First-principles data

Compound & Symmetry & Method & Result & expt. \\
\hline
CaZnN & P4/nmm & DFT-r2SCAN & density 4.23 g/cc; E$_{coh}$ per atom 3.38 eV/atom; DOS at E$_F$ 0.416 per eV per atom & - \\
Mn4N3 & I4/mmm & DFT-r2SCAN & density 6.14 g/cc; energy relative to competing phases 27 meV per atom; E$_{coh}$ per atom 4.46 eV/atom; DOS at E$_F$ 0.34 per eV per atom & - \\
monoclinic Re$_{23}$Si$_3$Ti$_3$ & Cm, #8 & DFT-r2SCAN & density 17.53 g/cc; E$_{coh}$ per atom 7.16 eV/atom; DOS at E$_F$ 0.64 per eV per atom & - \\
orthorhombic ordered Mg$_{0.5}$Zn$_{0.5}$Se & Pmn2$_1$, #31 & r2SCAN+rVV10 & density 4.25 g/cc; energy relative to competing phases 25 meV per atom; E$_{coh}$ per atom 3.35 eV/atom & - \\
triclinic Hf$_4$O$_{10}$Te & P$\bar{1}$, #2 & DFT-r2SCAN & density 8.98 g/cc; energy relative to competing phases 57 meV per atom; E$_{coh}$ per atom 6.95 eV/atom & - \\
monoclinic O$_7$Si$_2$Y$_2$ & C2/m, #12 & r2SCAN+rVV10 & density 4.08 g/cc; energy relative to competing phases 69 meV per atom; E$_{coh}$ per atom 6.96 eV/atom & O7Si2Y2 (phase not stated): density 4.06 g/cm³ \\
tetragonal BaGeIr & P4/nmm, #129 & DFT-r2SCAN & density 7.68 g/cc; energy relative to competing phases -37 meV per atom; E$_{coh}$ per atom 5.03 eV/atom; DOS at E$_F$ 0.49 per eV per atom & - \\
hexagonal C$_6$Ge$_4$Hf$_{12}$InPb & P$\bar{6}$, #174 & DFT-r2SCAN & density 11.87 g/cc; energy relative to competing phases 52 meV per atom; E$_{coh}$ per atom 6.79 eV/atom; DOS at E$_F$ 0.29 per eV per atom & - \\